lead tellurite (PbTeO3) (P2_1/c) by rev-vdW-DF2 → calculated excess of a free layer's least direct gap over its band gap 0.13 eV, depth of a free layer's highest filled level below the vacuum's 5.22 eV, step in the vacuum level across a free layer 0.00 eV, calculated excess of a free layer's band gap over the crystal's 0.49 eV, net moment of a free layer 0 μB per nm²
sodium hexafluorophosphate (NaPF6) (P6_3) by HSE06, on the structure from r2SCAN+rVV10, of the electrons alone, at long wavelengths → refractive index in HSE06 1.287, birefringence in HSE06 0.005
RbK3Nb3SbO12 (R-3m) by r2SCAN meta-GGA → calculated band gap 3.88 eV
Sr3SnSe2S2 (Fmm2) by r2SCAN, without spin-orbit coupling → electron effective mass 0.27 electron masses
MoTeSe (P6_3mc) by r2SCAN, averaged at 300 K → mean hole mass 1.12 mₑ
thallium magnesium chloride (TlMgCl3) (Pm-3m) by DFT (PBEsol) → magnetic moment 0.00 μB per atom
Hf2GeWN6 (R3) by r2SCAN meta-GGA → volume 11.5 Å³ per atom
Pt3Sn2Se6 (P3m1) by HSE06 hybrid DFT → volume 24.8 Å³ per atom
Ba2CoCrO6 (Fm-3m) by HSE06 hybrid DFT → band gap by HSE06 1.28 eV
NbSbO4 (Cc), wavelength: 1550 by crystal optics for second-harmonic generation (r2SCAN+rVV10's bands, shifted to HSE06's gap) → walk-off of the best phase-matched direction at 1550 nm 0.8 degrees, birefringence at 1550 nm 0.075, shortest phase-matched harmonic 603 nm
MgZrNi2Bi2 (I-42d), temperature: 300, doping: 20 by a constant relaxation time in r2SCAN with spin-orbit coupling → Seebeck coefficient with 10²⁰ electrons per cm³ at 300 K from the bands alone -209 μV/K, Seebeck coefficient with 10²⁰ holes per cm³ at 300 K from the bands alone 91 μV/K
Sr2AlSn5 (P4/mmm) by r2SCAN meta-GGA → formation energy -0.29 eV per atom
Th2GeWN6 (R3) by r2SCAN meta-GGA → volume 12.2 Å³ per atom
LiCdF3 (R3c) by r2SCAN meta-GGA → volume 11.5 Å³ per atom
CsUVO6 (P21/c) by r2SCAN+rVV10 → formation energy -2.96 eV per atom
SrI2F (P4/nmm) by rev-vdW-DF2 → magnetic moment 0.00 μB per atom
ZrCl2F (Cmcm) by r2SCAN+D4, for the best-conducting or the mean polarisation → photon energy at which transitions between bands give an ε2 of 1 for the best-conducting or the mean polarisation 0.36 eV, energy of the lowest plasmon for the best-conducting or the mean polarisation 2.54 eV
CaMg4Sb2Te2 (R-3m) by r2SCAN meta-GGA → density-of-states mass of the electrons 1.52 mₑ, electron mass in the lightest direction in r2SCAN 0.31 mₑ, electron mass in the heaviest direction in r2SCAN 0.89 mₑ, electrons' distance to the next band at their edge 0.38 eV, density-of-states mass of the holes 2.23 mₑ, hole mass in the lightest direction 0.72 mₑ
Sc2TaAlC2 (P6_3/mmc) by DFT (PBEsol) → density 6.12 g/cm³, states at Fermi level 0.43 per eV per atom
BeAlF5 (Cmc21) by r2SCAN+rVV10 → volume 11.9 Å³ per atom
AgCdScI6 (P312) by HSE06 hybrid DFT → calculated band gap 2.56 eV
AcAu5In (I-4m2) by PBEsol with the coupling to phonons → Sommerfeld coefficient γ 11.32 mJ/(mol K²)
lithium zinc phosphide (LiZnP) (F-43m) by r2SCAN meta-GGA → static dielectric constant 14.2; vs observed: static permittivity 9.6 (zincblende)
BeGeP2 (I-42d) by at 0 K, r2SCAN → largest clamped Pockels coefficient r 1.19 pm/V, largest clamped n³r 35.4 pm/V, clamped n³r over the permittivity along the field in the best direction 3.29 pm/V
Y2CoCH2 (Immm) by PET-OMat → rise of pressure for each kelvin at fixed volume and 300 K by a learned potential 2.99 MPa/K
CsTlO(CO3) (P-6) by r2SCAN meta-GGA → density 5.87 g/cm³, energy above competing phases 67 meV/atom, cohesive energy 4.44 eV/atom
Ba2NbN3 (C2/c) by HSE06 hybrid DFT → calculated band gap 2.91 eV
SrBi2Te4 (R-3m) by DFT-LDA → volume 33.5 Å³ per atom
KCoO2 (P4/nmm) by r2SCAN+U (remark: the magnetic order is undecided) → largest atomic moment 2.68 μB, magnetisation 0.00 T
CoTe2 (P-3m1) by r2SCAN meta-GGA → density 7.50 g/cm³, energy above competing phases 16 meV/atom, cohesive energy 3.24 eV/atom, states at Fermi level 0.46 per eV per atom; vs observed: CoTe2 (marcasite, Pnnm): density 8 g/cm³ (from X-ray cell), cohesive energy 3.1 eV per atom (atomization enthalpy at 298 K, emf cell)
half-Heusler LiInGe (F-43m) by r2SCAN meta-GGA → volume 21.0 Å³ per atom
ordered Cs0.5Rb0.5N3 (P4/mcc) by HSE06 hybrid DFT → calculated band gap 5.55 eV